Calculations on an ordered monolayer of the carboxylic acid C11H5F17O2 (R-COOH → RCOO* + ½ H2, R = 1H,1H,2H,2H-perfluorodecyl) on bare (110)-oriented tungsten surface (packing density 2.83 molecules/nm², 1 per supercell) with rev-vdW-DF2 (remark: this kind of calculation missed its lab check; such tilts were far too large) yield a tilt of the tails from the surface normal of 49 degrees.
With rev-vdW-DF2, we obtain for an ordered monolayer of the phosphonic acid C12H27O3P (R-PO(OH)2 → RPO3H* + ½ H2, R = dodecyl) on bare (111)-oriented copper surface (packing density 4.55 molecules/nm², 1 per supercell) (remark: this kind of calculation missed its lab check; such tilts were far too large) a tilt of the tails from the surface normal of 40 degrees.
With rev-vdW-DF2, we obtain for an ordered monolayer of the thiol C12H26S (R-SH → RS* + ½ H2, R = dodecyl) on bare TiN(100) (3.74 molecules per nm², 1 per cell) (remark: this kind of calculation missed its lab check; such tilts were far too large) a tilt of the tails from the surface normal of 53 degrees.
With rev-vdW-DF2, we obtain for an ordered monolayer of the phosphonic acid C10H6F17O3P (R-PO(OH)2 → RPO3H* + H*, R = 1H,1H,2H,2H-perfluorodecyl, H* on a surface anion) on bare monoclinic HfO$_{2}$(001) substrate (packing density 3.79 molecules/nm², 1 per supercell) (remark: this kind of calculation missed its lab check; such tilts were far too large; includes a rearrangement of the surface) a tilt of the tails from the surface normal of 22 degrees.